rev-vdW-DF2//r2SCAN+rVV10 gives the reaction Ti(NMe2)3* → Ti(NMe2)2* + NMe2* (further dissociation; following Ti(NMe2)4 → Ti(NMe2)3* + NMe2*; the grafted Ti is bonded to one Ge of the surface) on bare Ge(100), with buckled dimers (p(2×2)) (1.28 nm² cell) (remark: not checked against measurements; the reference surface isn't in its lowest form) an activation energy of 2.77 eV and an E_a,rev of 0.09 eV.
HSE06-D3(BJ)//r2SCAN+rVV10 with a ωB97M-V cluster correction gives the etch step (*O)3Si(OCH3) + HCl(g) → (*O)3SiCl + CH3OH(g) (HCl replacing OCH3) on α-cristobalite SiO₂(101) surface with 4.9 OCH₃ groups per nm² (1.63 nm² cell) (remark: r2SCAN+rVV10 missed its lab check on barriers) an E_act (adsorbed reactants → TS) of 1.28 eV, an E(TS) − E(separated reactants) of 1.00 eV, an energy barrier for the back reaction from the adsorbed product complex of 1.03 eV and an overall E_a (max. rise from any state to a later one, incl. desorption) of 1.28 eV.
HSE06-D3(BJ)//r2SCAN+rVV10 gives the reaction NH3(g) → NH2* + H* (dissociative adsorption) at the two atoms of the upper terrace's last dimer (bare Si and bare Si) on clean Si(001)-(2×1) terraces separated by rebonded SB steps (4.73 nm² cell) (remark: r2SCAN+rVV10 missed its lab check on barriers; the steps were kept buckled, though a level form with spins is lower in some methods) a barrier height referenced to the adsorbed state of 1.16 eV, an apparent activation energy (TS relative to the separated reactants) of -0.47 eV and an E_a,rev of 1.69 eV.